Calculated properties

SnMoO$_4$ [I4$_1$md, #109] was studied in HSEsol, where its electronic part of the relative permittivity (ε$_{el}$) equals 6.91, its lowest optical phonon frequency at Γ equals 130 1/cm and its highest phonon frequency at Γ with the non-analytical term correction equals 777 1/cm.